Calculated properties

1. ScMnCo2C (No. 10), Fe_Co center, 1 in every 12 substituted: DFT-HSE06 (remark: doubtful: it includes the strain energy of another functional's geometry) substitutional energy 0.64 eV
2. perovskite ZnGeO3 (No. 62), Ag_Zn center, 1 in every 8 substituted: DFT-PBEsol substitutional energy 3.86 eV
3. La2Rh, (11-20)-cut slab, t ≈ 8 Å, outermost La atoms replaced with Y: optB88-vdW E_vac − EF 2.83 eV
4. SrO3 (Aea2): DFT-HSE06 calculated energy band gap 4.54 eV
5. W3Mo5 (P4mm), Fe substituting for Mo (site 2 of 4), 1 in 20: DFT-r2SCAN electronic DOS in a window of about ±0.4 eV centered on the Fermi energy 0.525 states/eV per atom, spin polarization near EF 2.05 %, total spin moment per cell 3.131 Bohr magnetons, largest local magnetic moment (spin contribution) 2.912 Bohr magnetons
6. NiCo2Ge2 (P-6m2), (11-20) surface, 3.9 Å film: DFT-HSE06 (remark: not the ground state; doubtful: it includes the strain energy of another functional's geometry) surface energy γ 1.12 J/m2
7. Co2NiGa (No. 123): DFT-PBEsol (remark: doubtful: the cell and its end members may not have kept one structure) excess enthalpy over a mechanical mixture of Pm-3m Co3Ga and Pm-3m Ni3Ga 11.61 meV/atom
8. ordered CdS0.25Se0.75 (No. 156): DFT-HSE06 calculated largest gap near EF 1.614 eV, calculated E_LUMO − E_HOMO 1.614 eV
9. Ba3Sr3Mg2 (Immm), (100) surface, 8.9 Å film: r2SCAN+SOC electronic DOS in a window of about ±0.2 eV centered on the Fermi energy 1.231 states/eV per atom
10. YNi4Zn8 (C2/m), neutral Zn-on-Ni antisite, 26-atom cell: DFT-PBEsol electronic DOS in a window of about ±0.4 eV centered on the Fermi energy 0.487 states/eV per atom
11. Sc4Ru3Pd (No. 123), neutral v_Ru center (site 1 of 3), 32-atom cell, μi = μi(pure element): r2SCAN-L (remark: doubtful: it includes the strain energy of another functional's geometry) ΔEf 1.82 eV
12. VZn7 (No. 225), neutral Zn_V center, 32-site supercell: HISS (remark: doubtful) total spin moment per cell 8.905 Bohr magnetons
13. LaZnGa3, (100)-cut slab, t ≈ 9 Å, outermost Ga atoms replaced with Al: MVS E_vac − EF 4.23 eV
14. (100) SrAg2Al2 surface (No. 139), 8.7 Å thick layer: DFT (LDA) calculated energy band gap 0.00 eV
15. hexagonal NbSi2: r2SCAN+SOC electronic DOS in a window of about ±0.2 eV centered on the Fermi energy 0.351 states/eV per atom
16. Zr2N2O (I4/mmm), neutral Zr interstitial, 25-atom cell: HISS (remark: doubtful: the moment doesn't fit the electron count, so bands are partly filled on this k-mesh) calculated largest gap near EF 2.158 eV, calculated E_LUMO − E_HOMO 0.000 eV, total spin moment per cell 1.5 Bohr magnetons, largest local magnetic moment (spin contribution) 0.452 Bohr magnetons